Simulation summary

Within r²SCAN, a neutral vacancy on the Na sublattice in tetragonal Na1 Pd6 Ta1 (P4/mmm, tetragonal) is found to have a formation energy of a vacancy of the most electropositive element of 1.50 eV and a change in total cell magnetization due to one vacancy of 0.00 μ_B.